B5C6N5 [Cm]
functional: r²SCAN+rVV10
volume: 9 Å³/atom

BaThAlP3 [Cmcm]
functional: DFT-r2SCAN
volume: 27 Å³/atom